Simulation summary

* orthorhombic Cr2MnTeO8 (space group Cmmm, no. 65), neutral oxygen vacancy (next to 2 Cr and 1 Te), 24-atom cell: r2SCAN+rVV10 (remark: not the ground state) near-Fermi-level density of states (DOS, window half-width ≈ 0.4 eV) 0.162 states/eV per atom, net spin magnetisation per cell 18 μB, largest local spin magnetic moment μ_spin 2.791 μB
* tetragonal SnCu4Ba2Sb3 (space group P-4m2, no. 115): HSE near-Fermi-level density of states (DOS, window half-width ≈ 0.4 eV) 0.269 states/eV per atom
* orthorhombic Cu2MgO3 (space group Pmmn, no. 59): r2SCAN+D3(BJ)+SOC near-Fermi-level density of states (DOS, window half-width ≈ 0.4 eV) 0.346 states/eV per atom
* tetragonal Ta8Se3S (space group I4mm, no. 107): r2SCAN+D3(BJ) near-Fermi-level density of states (DOS, window half-width ≈ 0.4 eV) 0.535 states/eV per atom, mixing enthalpy with respect to P4/nmm Ta2Se and P4/nmm Ta2S 3.410 meV/atom
* tetragonal Al5MoTi2 (space group P4/mmm, no. 123), neutral molybdenum-on-titanium antisite defect (site 2 of 2), 32-atom cell: r²SCAN near-Fermi-level density of states (DOS, window half-width ≈ 0.4 eV) 0.569 states/eV per atom
* ZrB2 (space group P-3m1), Y substituting for Zr, 1 in 18: HSE near-Fermi-level density of states (DOS, window half-width ≈ 0.4 eV) 0.062 states/eV per atom
* orthorhombic tungsten semicarbide (space group Pbcn, no. 60), vanadium incorporated on the tungsten sublattice, 1 in 16: GGA-PBEsol near-Fermi-level density of states (DOS, window half-width ≈ 0.4 eV) 0.480 states/eV per atom
* orthorhombic In2AuBaSi (space group Fmm2, no. 42): GGA-PBEsol near-Fermi-level density of states (DOS, window half-width ≈ 0.4 eV) 0.365 states/eV per atom
* C15 Co2Ti (space group Fd-3m, no. 227): TPSS near-Fermi-level density of states (DOS, window half-width ≈ 0.4 eV) 1.398 states/eV per atom
* La2SbTe3 (space group P4/nmm): GGA-PBEsol near-Fermi-level density of states (DOS, window half-width ≈ 0.4 eV) 0.209 states/eV per atom
* L12 Pt3Ti: vdW-DF-cx near-Fermi-level density of states (DOS, window half-width ≈ 0.4 eV) 0.722 states/eV per atom
* CoGaSn (space group F-43m), Zn substituting for Ga, 1 in 8: rev-vdW-DF2 near-Fermi-level density of states (DOS, window half-width ≈ 0.4 eV) 0.716 states/eV per atom
* tetragonal Cu2Pt9Ti (space group P4/mmm, no. 123), neutral platinum vacancy (site 4 of 4), 48-atom cell: r2SCAN+SOC near-Fermi-level density of states (DOS, window half-width ≈ 0.4 eV) 0.824 states/eV per atom
* V6PtNi (space group Pm-3), Li substituting for Ni, 1 in 4: r²SCAN near-Fermi-level density of states (DOS, window half-width ≈ 0.4 eV) 1.129 states/eV per atom
* Ru5CoAl6 (space group P4/mmm), neutral Ru vacancy (site 2 of 3), 24-atom cell: r2SCAN+SOC near-Fermi-level density of states (DOS, window half-width ≈ 0.4 eV) 0.663 states/eV per atom
* tetragonal Ti3Zr5N8 (space group P4/mmm, no. 123), phosphorus incorporated on the nitrogen sublattice (site 2 of 5), 12.5% P: rMS-RPBEl near-Fermi-level density of states (DOS, window half-width ≈ 0.4 eV) 0.415 states/eV per atom
* monoclinic Ni5Co2Fe5 (space group C2/m, no. 12): BEEF-vdW near-Fermi-level density of states (DOS, window half-width ≈ 0.4 eV) 0.904 states/eV per atom, near-E_F spin polarization -56.51 %, largest local spin magnetic moment μ_spin 2.657 μB
* hexagonal CuAuBa (space group P-6m2, no. 187), nickel incorporated on the gold sublattice, 1 in 8: GGA-PBEsol (remark: doubtful) near-Fermi-level density of states (DOS, window half-width ≈ 0.4 eV) 0.419 states/eV per atom
* Hf2Zr2C2SO (space group P2/m): OFR2 near-Fermi-level density of states (DOS, window half-width ≈ 0.4 eV) 0.282 states/eV per atom
* orthorhombic MoTiW2Se8 (space group Pmm2, no. 25), bromine incorporated on the selenium sublattice (next to 1 Mo and 2 W), 1 in 16: r2SCAN+SOC near-Fermi-level density of states (DOS, window half-width ≈ 0.4 eV) 0.344 states/eV per atom
* monoclinic tricopper silicide (space group C2/m, no. 12), neutral silicon vacancy, 32-atom cell: HSE near-Fermi-level density of states (DOS, window half-width ≈ 0.4 eV) 0.225 states/eV per atom
* monoclinic Ta5C2N3 (space group Cm, no. 8): r2SCAN+SOC near-Fermi-level density of states (DOS, window half-width ≈ 0.4 eV) 0.448 states/eV per atom
* HfPd (space group Cmcm), Pt substituting for Pd, 1 in 12: r2SCAN+SOC near-Fermi-level density of states (DOS, window half-width ≈ 0.4 eV) 0.576 states/eV per atom
* monoclinic Ag3SF2 (space group C2/m, no. 12), phosphorus incorporated on the sulfur sublattice, 1 in 5: GGA-PBEsol near-Fermi-level density of states (DOS, window half-width ≈ 0.4 eV) 0.243 states/eV per atom
* monoclinic Ag5Au7 (space group C2/m, no. 12), indium incorporated on the silver sublattice (next to 5 Ag and 7 Au), 1 in 15: TM (remark: doubtful) near-Fermi-level density of states (DOS, window half-width ≈ 0.4 eV) 0.248 states/eV per atom
* hexagonal AlAu (space group P-6m2, no. 187), tin incorporated on the aluminum sublattice, 1 in 12: N12 near-Fermi-level density of states (DOS, window half-width ≈ 0.4 eV) 0.279 states/eV per atom
* monoclinic Ni5Si2 (space group P2/m, no. 10), gold incorporated on the nickel sublattice (11-fold site), 1 in 20: HISS near-Fermi-level density of states (DOS, window half-width ≈ 0.4 eV) 0.241 states/eV per atom
* hexagonal Fe3RuY2 (space group P6_3/mmc, no. 194): vdW-DF2 near-Fermi-level density of states (DOS, window half-width ≈ 0.4 eV) 1.129 states/eV per atom, near-E_F spin polarization -20.05 %, largest local spin magnetic moment μ_spin 1.474 μB
* orthorhombic Rh2LaP2 (space group Cmme, no. 67): HSE near-Fermi-level density of states (DOS, window half-width ≈ 0.4 eV) 0.319 states/eV per atom
* VCoAs (space group Pnma), Zr substituting for V, 1 in 8: r²SCAN (remark: doubtful) near-Fermi-level density of states (DOS, window half-width ≈ 0.4 eV) 0.536 states/eV per atom, near-E_F spin polarization 33.38 %, net spin magnetisation per cell 6.927 μB, largest local spin magnetic moment μ_spin 1.706 μB
* tetragonal Ag3Au2 (space group I4/mmm, no. 139), lithium incorporated on the silver sublattice (next to 8 Ag and 4 Au), 1 in 15: SCAN+rVV10 near-Fermi-level density of states (DOS, window half-width ≈ 0.4 eV) 0.237 states/eV per atom
* orthorhombic TaSi3C4 (space group Amm2, no. 38), neutral lithium at an interstitial site, 32-atom cell: r²SCAN near-Fermi-level density of states (DOS, window half-width ≈ 0.4 eV) 0.249 states/eV per atom